formula, symmetry, theory, remark, formation energy from the elements [eV atom⁻¹]
Zn4HfSiO8, I-4, LAK, doubtful: it includes the strain energy of another functional's geometry, -2.43